compound, space group, system, functional, result
HfZrTi4N6, P3m1, -, PET-OMat-S (machine-learned potential), single-crystal elastic constant C44 167.1 GPa; Poisson's ratio (Voigt–Reuss–Hill average) 0.259; aggregate compressional wave velocity VP 7.872 km/s; vt (polycrystal) 4.488 km/s; Debye characteristic temperature from elastic data 680.2 K
MgTiO3, R-3, on the lattice of MgSiO3, rigid-ion Morse (force field), single-crystal elastic constant C44 108.7 GPa
GdYPt2Bi2, R3m, -, PET-OMat-S (machine-learned potential), single-crystal elastic constant C44 39.95 GPa; Poisson's ratio (Voigt–Reuss–Hill average) 0.289; aggregate compressional wave velocity VP 3.502 km/s; vt (polycrystal) 1.907 km/s; Debye characteristic temperature from elastic data 214.3 K
CoNiCu, I4mm, -, EAM (force field), single-crystal elastic constant C44 104.3 GPa; Poisson's ratio (Voigt–Reuss–Hill average) 0.304; aggregate compressional wave velocity VP 5.317 km/s; vt (polycrystal) 2.821 km/s; Debye characteristic temperature from elastic data 418.6 K